formula; space group; theory; remark; aggregate shear-wave velocity V_S [km s⁻¹]; θ_D^el [K]
tetragonal Sc4Co3RuC8; I-42m; SevenNet-0 (machine-learned potential); -; 3.362; 512.8
orthorhombic FeCoPd2AsP; I212121; r²SCAN; -; 2.369; 336.3
monoclinic ordered CsFeI0.5Br2.5; Cm; GGA-PBEsol; -; 1.034; 104.9
Hg2SnGeAsP3; P1; MACE-MPA-0+D3(BJ) (machine-learned potential); -; 1.668; 193.7
orthorhombic CuAg6Pd5Sn4; Fmm2; SevenNet-0 (machine-learned potential); -; 1.243; 161.6
ZrTiFe2H2; C2/m; PET-OMat-S (machine-learned potential); -; 2.986; 455.9
trigonal CdHg5Te6; P31m; GGA-PBEsol; -; 1.342; 138.0
tetragonal La3ScCo4Ge2Si2; I4mm; MACE-MPA-0 (machine-learned potential); doubtful: it relaxed to a cell whose proportions differ from the given one's by over 8%; 2.286; 282.9